Computed values

HSE06 on r²SCAN+rVV10 geometries run on monoclinic P21/c ZrO₂ with 3.12% cation-site Ba doping and 1.56% of O sites vacant for charge compensation, in-plane lattice fixed to the polar phase's (111) plane at +1% biaxial strain, most stable orientation of this phase, one Zr₃₁BaO₆₃ special quasirandom structure (remark: not checked against measurements) finished: highest filled level relative to the polar Pca21 film's (aligned at the anions) = -0.06 eV, lowest empty level relative to the polar Pca21 film's (aligned at the anions) = -0.03 eV